Sc4PSe2S [P2/m], S_i^0, 32-atom supercell, referenced to the pure elements by GGA-PBEsol → formation energy 2.34 eV
In5Ga3NAs7 [R3] by HSE (remark: doubtful: it includes the strain energy of another functional's geometry) → energy of mixing from Ga8NAs7 and In8NAs7 in the R3 structure 43.88 meV/atom
YAu [Cmcm] by HSE → density of states within about 0.2 eV of the Fermi level 0.647 states/eV per atom, mean Fermi velocity 4.229 10⁵ m/s
ordered AlAs0.4Sb0.6 [Cm], (010) facet, 8.4 Å thick film by HSE → surface energy 0.65 J/m2
Ca3Ga2Ge4 [C2/m], (010) facet, 4.1 Å thick film by r²SCAN → mean distance to the nearest neighbour 2.721 Å, distance between the film's outermost nuclei 2.888 Å, shortest distance between two atoms 2.454 Å
Ta2W2MoSi10 [Fmm2], Mo_Ta^0 (site 1 of 2), 45-atom supercell, referenced to the pure elements by HSE (remark: doubtful: it includes the strain energy of another functional's geometry) → formation energy -0.18 eV
Mg3Rh3Ge [R-3m], Vac_Mg^0, cell size N_atoms = 28 by HSE → density of states within about 0.4 eV of the Fermi level 0.219 states/eV per atom
Ba2Au4ZnGe3 [P-4m2] by r²SCAN → formation energy -0.55 eV/atom